{"compound": "TlTaO3", "space_group": "Fd-3m, No. 227", "method": "HSE", "total magnetic moment per atom [μB per atom]": 0.0}
{"compound": "PrHSe", "space_group": "P63/mmc", "method": "r²SCAN", "remark": "4f moments left out", "total magnetic moment per atom [μB per atom]": 0.0}
{"compound": "TiVC2", "space_group": "R-3m, No. 166", "method": "r²SCAN", "total magnetic moment per atom [μB per atom]": 0.0}
{"compound": "Hf12Pb5B6Bi4", "space_group": "P-62m, No. 189", "method": "GGA-PBEsol", "total magnetic moment per atom [μB per atom]": 0.0}